DFT results

Formula	Symmetry	Theory	Enthalpy of formation [eV per atom]	lab value
HfNb4S8	No. 194	r2SCAN meta-GGA	-1.5	-
Cl3La3O6W	No. 176	r2SCAN meta-GGA	-3.2	-
H9N2O4P	No. 14	r2SCAN+rVV10	-1.1	formation enthalpy -1566.9 kJ/mol (single crystal, 298.15 K, relative to white phosphorus)
AsPRh	No. 4	r2SCAN meta-GGA	-0.6	-
Cl8KPu3	No. 221	r2SCAN+rVV10	-2.4	-
CdS5Sr2U	No. 36	r2SCAN+rVV10	-1.9	-
BaCeCuSeS2	Cmcm	r2SCAN+rVV10	-1.9	-
GdPt2Ge2	P4/nmm	r2SCAN meta-GGA	-0.9	-
C6H4N2O	P21/c	r2SCAN+rVV10	0.1	-
LaHfNi10	Pmmm	r2SCAN meta-GGA	-0.2	-
NaYB12	Fm-3m	r2SCAN meta-GGA	-0.3	-
GeSi3	No. 115	r2SCAN meta-GGA	0.0	-
Ir4Sc7Y3	No. 12	r2SCAN meta-GGA	-0.7	-
K2LiNaSe2	No. 72	r2SCAN+rVV10	-1.3	-
GaMgScSn	No. 47	r2SCAN meta-GGA	-0.4	-
Mg2O6TeZn	No. 146	r2SCAN meta-GGA	-2.0	-
CuPdPtTa	No. 119	r2SCAN meta-GGA	-0.5	-
As4Hf2Ni3PdTi	No. 6	r2SCAN meta-GGA	-0.8	-
HoScO3	Pnma	r2SCAN meta-GGA	-3.9	-
BiLaO3	No. 11	r2SCAN meta-GGA	-2.5	-
CeRuH6	R-3m	r2SCAN meta-GGA	-0.3	-
HfMg2O6V	No. 1	r2SCAN+U	-3.1	-
Al4NiPt3Sr2	No. 115	r2SCAN meta-GGA	-0.9	-
Au4Fe	No. 87	r2SCAN meta-GGA	0.1	-
AsLa2Te	No. 123	r2SCAN+rVV10	-1.8	-
HgSnBi2	I-42d	r2SCAN+rVV10	0.1	-
ZnRu(NH3)4(NO)(OH)Cl4	Cmc21	r2SCAN+rVV10	-0.7	-
Mo2TaW	No. 123	r2SCAN meta-GGA	-0.1	-
C2H10CdCl4N2	No. 14	r2SCAN+rVV10	-0.7	-
C8H19AlCl2N2	No. 4	r2SCAN+rVV10	-0.3	-
Cu4Ni3	No. 139	r2SCAN meta-GGA	0.0	-
pyrite-type CdO2	-	r2SCAN meta-GGA	-0.7	-